DFT results

| crystal | symmetry | theory | volume [A^3/atom] |
|---|---|---|---|
| Ca2CdCuGa6 | C222 | PET-MAD-S 1.6 (machine-learned potential) | 19.5 |
| Ga4AlN5 | I-4m2 | DFT-r2SCAN | 11.2 |